crystal  symmetry  system  method  result
ordered In₀.₈Ga₀.₂P₀.₆Sb₀.₄  R3m, No. 160  (112̄0) slab, 4.3 Å slab  DFT-PBE  conduction band minimum below the vacuum level 3.42 eV
CoGe  Pm3̄m, No. 221  (110) slab, 12.2 Å slab  DFT-PBEsol  work function 4.70 eV